With GGA-PBEsol, we obtain for As2InK2Rb (Ibam, #72) (temperature: 300) a lattice thermal conductivity along the most conductive direction at 300 K from the Boltzmann transport equation with PBEsol of 0.53 W/mK, an average lattice thermal conductivity of the isotopically pure crystal at 300 K (BTE, PBEsol) of 0.50 W/mK, a relative contribution of four-phonon processes to the scattering of heat-carrying modes at 300 K, from the Boltzmann transport equation with the PBEsol functional of 25.0 %, a PBEsol BTE phonon MFP at 50% thermal conductivity accumulation at 300 K of 3.2 nm, an a-axis lattice thermal conductivity at 300 K (BTE, PBEsol) of 0.51 W/mK and a lattice thermal conductivity along the b axis at 300 K from the Boltzmann transport equation with PBEsol of 0.46 W/mK.